DFT-HSE06 predicts that a substitutional Rh impurity at the W site in 2H-tungsten diselenide has a distance from the Rh atom to its nearest neighbour, Se (charge +1) of 2.44 Å, a displacement of the Rh atom from the lattice site (charge +1) of 0.26 Å, a distance from the Rh atom to its nearest neighbour, Se (charge 0) of 2.44 Å, a displacement of the Rh atom from the lattice site (charge 0) of 0.26 Å, a distance from the Rh atom to its nearest neighbour, Se (charge -1) of 2.38 Å and a displacement of the Rh atom from the lattice site (charge -1) of 0.61 Å.